amorphous InGaZnO4, H atom (of a hydroxyl; nearest O at 0.987 and 1.77 Å; its O has Ga at 1.89 Å (which has 4 O), In at 2.25 Å (6 O)) at interstitial H (charge -1; as a hydroxyl; nearest metals Ga at 2.5 Å, Ga at 2.7 Å, In at 2.8 Å, Ga at 3.2 Å and Zn at 3.2 Å) by HSE06 on r2SCAN geometries (remark: such values missed their lab check, which had only other elements; a learned potential made the glass; it may ionize in a larger cell; metals trap two of the electrons, and in HSE06 such forms are almost never as stable as charge +1; includes a lasting rearrangement of the glass) -> quadrupole coupling C_Q of ²H 0.229 MHz, field-gradient asymmetry η 0.06